gas-phase reaction Zr(SiMe3)(NMe2)3 → Zr(NMe2)3 + SiMe3
functional: r2SCAN-D4//PBE0-D3(BJ)
remark: not checked against measurements
bond dissociation enthalpy at 298 K: 241.4 kJ/mol

gas-phase reaction AlMe2Cl(CO) → AlMe2Cl + CO
functional: ωB97M(2)//PBE0-D3(BJ)
remark: this method missed its lab check
bond dissociation enthalpy at 298 K: 29.9 kJ/mol

gas-phase reaction SnH3(NHtBu) → SnH3 + NHtBu
functional: ωB97M(2)//PBE0-D3(BJ)
remark: not checked against measurements
bond dissociation enthalpy at 298 K: 290.4 kJ/mol

gas-phase reaction Pb(NMe2) → Pb + NMe2
functional: CCSD(T)//PBE0-D3(BJ)
remark: not checked against measurements; spin-orbit coupling is treated only roughly
bond dissociation enthalpy at 298 K: 146.2 kJ/mol

gas-phase reaction BCpCl2 → BCl2 + Cp
functional: r2SCAN-D4//PBE0-D3(BJ)
remark: not checked against measurements
bond dissociation enthalpy at 298 K: 326.8 kJ/mol

gas-phase reaction HfH4 → HfH3 + H
functional: CCSD(T)//PBE0-D3(BJ)
remark: not checked against measurements
bond dissociation enthalpy at 298 K: 333.7 kJ/mol

the gas-phase reaction Ge(dmp)2 → Ge(dmp) + dmp, dmp: 3-dimethylaminopropyl
functional: r2SCAN-D4//PBE0-D3(BJ)
remark: not checked against measurements
bond dissociation enthalpy at 298 K: 253.4 kJ/mol

gas-phase reaction Nb(NtBu)(OH)3 → Nb(NtBu)(OH)2 + OH
functional: PBE0-D3(BJ)
remark: not checked against measurements
bond dissociation enthalpy at 298 K: 482.8 kJ/mol
reaction entropy at 298 K and 1 bar: 181 J/(mol K)